Simulation summary

Formula	Symmetry	Method	Remark	net magnetic moment μ [Bohr magnetons per atom]
spinel CdIn2Se4	-	r²SCAN+rVV10	-	0.00
ZnGaON	P3m1	r²SCAN+rVV10	-	0.00
LiAlSi	P6_3mc	DFT (PBEsol)	-	0.00
ZrNHCl2	Pnma	r²SCAN+rVV10	-	0.00
MoTcTe2	Pm	r²SCAN+rVV10	-	0.00
MgBe2Cl6	C2/c	r²SCAN+rVV10	-	0.00
CsRb2I6Br	C2/m	r²SCAN+rVV10	-	0.00
Ni6Ga7	R-3	r2SCAN meta-GGA	-	0.00
Hg3ZrS2Cl6	P2_1/c	HSE06+D3	-	0.00
As4SeS4	C2/c	r2SCAN meta-GGA	-	0.00
NaBO2	P21	r²SCAN+rVV10	-	0.00
Nb2ZnN	P63/mmc	DFT (PBEsol)	-	0.00
Hf2(CN2)N2	P-3m1	r2SCAN meta-GGA	-	0.00
BaBi4O6Cl2	I4/mmm	r²SCAN+rVV10	-	0.00
CaNdAlO4	I4mm	r2SCAN meta-GGA	4f moments left out	0.00
KIO3	R3	r2SCAN meta-GGA	-	0.00